When CBr2OS in P21/c, monoclinic is calculated with HSE06+D3(BJ), the theoretical minimum vertical band gap is 3.845 eV, the harmonic mean of the directional hole effective masses is 2.886 mₑ, the isotropic shear modulus μ (Hill approximation) is 4.68 GPa, the VRH-averaged elastic modulus E is 11.80 GPa and the VRH Poisson's ratio is 0.261.
When C3H8ClNO4 in P21/c, monoclinic (P = 3 GPa) is calculated with r2SCAN+D3(BJ)-ATM, the theoretical minimum vertical band gap is 7.167 eV.
When Ba3PbO5 in P-43m, cubic is calculated with DD-RSH-CAM, the theoretical minimum vertical band gap is 2.640 eV.
When Cs2PdBi2 in Cmcm is calculated with hybrid DFT (HSE06), the theoretical minimum vertical band gap is 1.298 eV.
When ordered Zn0.4Cd0.6S0.6Se0.4 in R3m, rhombohedral is calculated with hybrid DFT (HSE06), the theoretical minimum vertical band gap is 1.602 eV.
We ran HSE06@PBE on YAuO2 in P63/mmc, hexagonal (-0.5% (0001) biaxial strain) and found that its theoretical minimum vertical band gap is 3.396 eV.
When Hf3Br2Cl4 in P3m1, trigonal (-2.25% (0001) biaxial strain) is calculated with r2SCAN+D3(BJ), the theoretical minimum vertical band gap is 1.626 eV.
We ran HSE03 on CsSnH in P21/m, monoclinic and found that its theoretical minimum vertical band gap is 1.156 eV.
We ran hybrid DFT (HSE06) on CsICl6 in R-3, rhombohedral (-4.5% (0001) biaxial strain) and found that its theoretical minimum vertical band gap is 3.378 eV, its median optical excitation energy is 5.876 eV and its average of the two in-plane principal stresses (tension taken as positive) is -0.692 GPa.
We ran sX-LDA on MgHg2ZnTe4 in I-4 (on the lattice of CdHg2ZnTe4) and found that its theoretical minimum vertical band gap is 1.098 eV.
We ran DFT-PBEsol on C2As2F12N2Te4 in P21/c, monoclinic and found that its theoretical minimum vertical band gap is 1.574 eV.
When C28H16N2 in C2/c, monoclinic (P = 6 GPa) is calculated with DD-RSH-CAM, the theoretical minimum vertical band gap is 2.784 eV.
When zinc tin nitride in P21/c, monoclinic is calculated with HSEsol, the theoretical minimum vertical band gap is 1.298 eV.
We ran DFT (r2SCAN) on LaHfSbO6 in P312, trigonal (-1% (11-20) biaxial strain) and found that its theoretical minimum vertical band gap is 4.134 eV.
We ran DSH on C5H5NO in P41212 (at 4 GPa) and found that its theoretical minimum vertical band gap is 5.790 eV.
When ordered CdSnP0.5Sb1.5 in C2, monoclinic (-2.4% (001) biaxial strain) is calculated with CAM-B3LYP, the theoretical minimum vertical band gap is 2.354 eV.
We ran hybrid DFT (HSE06) on NaAlAg2Cl6 in R3, rhombohedral (P = 6 GPa) and found that its theoretical minimum vertical band gap is 4.865 eV and its harmonic mean of the directional hole effective masses is 2.523 mₑ.
We ran r2SCAN+D3(BJ) on Ga4Al2P3As3 in Pm, monoclinic (under uniaxial strain of +2.4% in the [100] direction) and found that its theoretical minimum vertical band gap is 1.598 eV.
When HfSn2PtS8 in C2/m, monoclinic is calculated with DFT (LDA), the theoretical minimum vertical band gap is 0.724 eV.
When Ca2SnO4 in I4/mmm (at 16 GPa) is calculated with hybrid DFT (HSE06), the theoretical minimum vertical band gap is 5.977 eV, the isotropic shear modulus μ (Hill approximation) is 91.05 GPa, the VRH-averaged elastic modulus E is 237.6 GPa, the second-order elastic constant C12 is 86.67 GPa, the second-order elastic constant C13 is 130.8 GPa and the second-order elastic constant C33 is 372.2 GPa. As measured, Ca2SnO4 (Pbam) at ambient pressure has a band gap of 5.05 eV.
When InSbF6 in C2/m, monoclinic is calculated with DFT (LDA) (remark: doubtful: the cell may not be fully relaxed), the theoretical minimum vertical band gap is 3.329 eV.
We ran PBEsol+D3(BJ) on C7H16F3NO3S in P-1 (at 0.5 GPa) and found that its theoretical minimum vertical band gap is 6.327 eV.
We ran GW (G0W0@HSE06) on ordered Sr0.5Ca0.5SnO3 in P4/mmm, tetragonal and found that its theoretical minimum vertical band gap is 4.222 eV.
When C4H8N2OS in P21/c, monoclinic is calculated with rVV10, the theoretical minimum vertical band gap is 2.760 eV.